DFT results

Crystal	Case	Method	Remark	Interlayer separation Δz between cation planes 1 and 2 (plane 1 at the surface, two-face average) [Å]	Interlayer separation Δz between cation planes 2 and 3 (plane 1 at the surface, two-face average) [Å]	Interlayer separation Δz between cation planes 3 and 4 (plane 1 at the surface, two-face average) [Å]
freestanding HfO2 membrane with (010) faces and 6 cation layers, derived from the antipolar orthorhombic Pbca polymorph	indices for (a, b, c) = (10.0, 5.2, 5.0) Å, substitutional NH on O sites, 2 per 50 Å² on each side	r2SCAN+rVV10	not checked against measurements	2.442	2.624	2.612